Simulation summary

| Compound | Space group | Functional | Result |
|---|---|---|---|
| VO(SeO3)·H2O | P-1 | r²SCAN+U+rVV10 | gap slope with pressure -22.3 meV/GPa; computed gap slope with log volume 0.95 eV; computed least direct gap slope with log volume 0.43 eV; log moment slope with log volume 0.11; hydrostatic bulk modulus 42.6 GPa |
| Ba2Sr3InAl5 | P-6m2 | r2SCAN meta-GGA | plasma frequency 2.36 eV; rms Fermi velocity 3.11 ×10⁵ m/s; resistivity times mean free path 30.3 ×10⁻¹⁶ Ω m²; lowest plasma frequency 2.16 eV; highest plasma frequency 2.72 eV; resistivity times mean free path along best axis 25.0 ×10⁻¹⁶ Ω m² |